Calculated properties

r2SCAN+rVV10 run on Sc4GeTe4 (space group C2/m) finished: bulk modulus = 51 GPa
r2SCAN+U run on Pr2CuFeO6 (space group P21/c) finished: bulk modulus = 168 GPa
r²SCAN run on KNa2AuO2 (space group Pnnm) finished: bulk modulus = 37 GPa
r²SCAN run on KScMo2O8 (space group P-3m1) finished: bulk modulus = 36 GPa